Within r²SCAN, the (001) surface of Co4Ni5 in #139 (film thickness 5.2 Å) is found to have a total magnetic moment per atom of 1.30 μB/atom.

Within GGA-PBEsol, neutral Ga on the Ru site in TaRuCoGa in #216 (32-atom supercell) is found to have a DOS within ~0.4 eV of E_F of 0.601 states/eV per atom, a spin polarisation near the Fermi level of 25.13 %, a M_tot per cell of 7.197 μB and a largest on-site spin moment of 1.010 μB.

NiAg7 in Fmmm was studied in HSE, where its calculated band gap E_g equals 0.00 eV.

A neutral Br vacancy in a sheet of ScOBr (24-atom cell, from the pure elements) was studied in SevenNet-0 (machine-learned potential), where its E_form equals 2.43 eV.

A neutral Y-on-Ag antisite in YPdAuAg in I-4m2 (32-atom cell, from the pure elements) was studied in r²SCAN+SOC (remark: doubtful: it includes the strain energy of another functional's geometry), where its E_form equals 0.42 eV.

ullmannite-type IrBiS was studied in r²SCAN, where its formation energy per atom equals -0.35 eV atom⁻¹.

La3GaO in #12 was studied in HSE (remark: doubtful: it includes the strain energy of another functional's geometry), where its formation energy per atom equals -1.41 eV atom⁻¹.

Within SCAN, Cd incorporated on the Sb sublattice in trigonal caesium antimony chloride in #164 (with 25% cadmium) (remark: doubtful) is found to have a M_tot per cell of 0.231 μB and a largest on-site spin moment of 0.031 μB.

Neutral Cr on the Pd site in a sheet of CrPd2O6 (27-atom supercell) was studied in PBEsol+U, where its M_tot per cell equals 8 μB and its largest on-site spin moment equals 2.479 μB.

NiBiSe in #198 was studied in r²SCAN, where its average volume per atom equals 20.0 Å³ per atom.

A neutral I vacancy (site 1 of 2) in Y7CoI12 in #148 (40-site supercell, all Δμ = 0 relative to the elemental phases) was studied in BLYP (remark: doubtful: it includes the strain energy of another functional's geometry), where its E_form equals 3.04 eV.

Pd incorporated on the Cu sublattice in CuHf2Bi3 in #115 (sublattice concentration 1/4) was studied in PET-OMAD-S (machine-learned potential), where its energy of substitution equals -0.89 eV.